First-principles data

Compound; Functional; Remark; Static dielectric constant
non-crystalline Al-Y-Si-O (cation ratio Al:Y:Si = 68:22:10); r2SCAN; a learned potential made the glass; 9.11